compound & symmetry & case & theory & remark & electron affinity [eV] \\
\hline
Ga₂SSeTe (010) surface & Cm & film thickness 7.8 Å & HSE06 & - & 3.54 \\
In4GaP4As & Imm2 & (010) surface, 6.2 Å film & PBEsol & - & 4.81 \\
TaInBaO$_{5}$ & - & (110) slab, ca. 11 Å thick, in the ordered crystal's own setting, outermost Ba sites occupied by Ca & PBEsol & - & 3.73 \\
FrNa2SbS4 & I-42m & (100) surface, 3.7 Å film & r²SCAN & - & 3.14 \\
monoclinic AcCN$_{2}$F & P2$_{1}$/m, monoclinic & (010) surface plane, 6.2-Å-thick slab & r2SCAN+SOC & - & 1.01 \\
KBiSeTe & R3m & (11-20) surface, 10.9 Å film & LDA & - & 3.56 \\
rhombohedral CdPb$_{3}$S$_{2}$Se$_{2}$ & R-3m, rhombohedral & (11-20) surface plane, 10.4-Å-thick slab & HISS+SOC & - & 4.45 \\
Bi2SSe2 & - & sheet & PBEsol & doubtful & 5.39 \\